crystal; case; theory; remark; ⁶⁷Zn NQCC (C_Q) [MHz]; asymmetry parameter η of the electric field gradient tensor
low-density non-crystalline InGaZnO₄ (mass density 5.53 g/cm³); "Zn atom (bonded to 4 O; 2.90 Å from the defect) at interstitial H (charge -1; as a hydroxyl; nearest metals In at 2.5 Å, Ga at 2.6 Å, In at 2.8 Å, In at 2.8 Å and Zn at 2.9 Å)"; DFT (r2SCAN); "such values missed their lab check; a learned potential made the glass; it may ionize in a larger cell; metals trap two of the electrons, and in HSE06 such forms are almost never as stable as charge +1"; 28.2; 0.16